Calculated properties

* 21R-silicon carbide [R3m]: PBE total-energy difference E − E_P63mc 0.06 meV per atom